Computed values

Formula & Space group & Case & Method & Result & observed \\
\hline
rhombohedral LiAlC2O6 & R-3, #148 & - & HSE06 hybrid DFT & atomic volume 8.8 Å^3/atom & - \\
monoclinic Tl2Ge2SiS5 & C2, #5 & - & the learned potential PET-MAD, at its own relaxed structure and not DFT's & equilibrium volume predicted by a machine-learned interatomic potential 27.55 Å^3/atom; MLIP formation energy of the MLIP-relaxed structure -0.428 eV per atom; energy relative to competing phases after MLIP-only relaxation 133 meV per atom & - \\
AlB2-type magnesium diboride (10-12) & P6/mmm, #191 & - & DFT (PBE) & surface energy γ 1.86 J/m2 & - \\
tetragonal ordered Mg0.5Zn0.5O & I41/amd, #141 & - & r2SCAN meta-GGA & calculated density 5.31 g/cm3; energy relative to competing phases 46 meV per atom; cohesive energy 4.47 eV per atom & - \\
tetragonal InPt2U2 & P4/mbm, #127 & - & r2SCAN meta-GGA & site magnetic moment (max.) 2.17 μ_B; magnetisation μ0M 0.00 T; Fermi-level spin polarization magnitude 0.0 %; lowest energy among non-FM spin configurations, referenced to FM -24 meV per magnetic atom & - \\
trigonal GaTeCl & P3m1, #156 & - & r2SCAN+rVV10 & calculated density 4.21 g/cm3; energy relative to competing phases 32 meV per atom; cohesive energy 3.13 eV per atom & GaTeCl (phase not stated): density 4.17 g/cm³ \\
Pt–BeTe–GaAs(110) heterostructure with 3 atomic planes of BeTe & - & - & PBE & electron injection barrier 1.21 eV; common logarithm of the midgap density of states (DOS) 13.11 per eV and cm² & - \\
orthorhombic Zn2Ni3Sr & Cmmm, #65 & - & r2SCAN meta-GGA & calculated density 7.08 g/cm3; energy relative to competing phases 25 meV per atom; cohesive energy 3.29 eV per atom; total DOS at the Fermi energy 0.36 per eV per atom & - \\
orthorhombic Ti4YLuSi2 & Amm2, #38 & - & r2SCAN meta-GGA & net spin moment 0.00 μB per atom & - \\
C15 ZrMo2 & Fd-3m & (111) surface & DFT (PBE) & surface energy γ 2.69 J/m2 & - \\
tetragonal YBa2O3F & P4/nmm, #129 & - & r2SCAN meta-GGA & calculated direct gap Eg^dir 3.87 eV & - \\
Ac3Ni4Si4 & I4/mmm & - & r2SCAN+rVV10 & atomic volume 20.8 Å^3/atom & - \\
rhombohedral TlZr2N & R-3m, #166 & - & r2SCAN, with faces that a learned potential relaxed and DFT didn't & 5 nm particle formation energy from slabs optimized with a machine learning potential rather than DFT -0.846 eV per atom & - \\
BaPt5 & P6/mmm & (10-10) surface, another cut & r2SCAN meta-GGA & E_vac − EF 3.00 eV & - \\
orthorhombic AlNaK2O3 & Cmme, #67 & - & HSE06 hybrid DFT & calculated direct gap Eg^dir 4.90 eV & - \\
crystal of BAs with silicon doping of 10^18.9 per cm³, thermally annealed at 600 °C following 825 °C growth at anion share 0 under hydrogen at 10^0 bar & - & - & r2SCAN & decimal logarithm of the hole number density per cubic centimetre 18.90; log₁₀ of the concentration of compensating charges in cm⁻³ 14.53; supersaturation in energy terms -0.0303 eV & - \\